{"formula": "(0001) rhombohedral In2O3 surface", "case": "4.8 Å thick film", "xc": "DFT (PBEsol)", "ionization potential [eV]": 5.64, "experimental value": "In2O3 (Ia-3): ionisation energy = 8.15 eV"}
{"formula": "(010) GeSiO4 surface", "sg": "Pmn21", "case": "17.3 Å thick film", "xc": "r2SCAN meta-GGA", "ionization potential [eV]": 8.81}